Calculated properties

r²SCAN+rVV10//rev-vdW-DF2 gives HCOO adsorbed on Mo(321) (remark: the same calculation in rev-vdW-DF2 missed its lab check) a formation energy (against H2O(g), CH4(g) and H2(g)) of -0.39 eV.

DD-PBE0 gives a substitutional chlorine impurity (Cl_O) in low-density (5.53 g cm⁻³) amorphous InGaZnO<sub>4</sub> (at an O site originally bonded to Ga at 1.81 Å, Ga at 1.90 Å, In at 2.14 Å, Fermi level at the conduction band minimum, against ½Cl2 and ½O2) (remark: a learned potential made the glass; not checked against measurements; one site in one model) a formation energy (charge +1) of 2.05 eV.